First-principles data

- Ge, Re_Ge, charge state -1: PBEsol (remark: the host's gap nearly or wholly closes in this functional) stretching force constant between rhenium and each of its 4 nearest germanium atoms 12.0 eV/Å²